Computed values

According to r2SCAN, Ti4Mo2CN (space group P-3m1, No. 164) has a cell parameter a of 2.934 Å, a c lattice constant of 14.29 Å, a volumetric mass density of 6.380 g/cm3 and a mean NN distance of 2.287 Å.